Calculated properties

Q: What does r2SCAN meta-GGA give for Sc2NbVO8 (scandium niobium vanadium oxide) (space group Amm2)?
A: The volume is 13.6 Å³ per atom.

Task: estimate the HSE06+D3(BJ) result for C18H12N2S2 (space group P-1) (at 2 GPa).
Answer: volume 9.4 Å³ per atom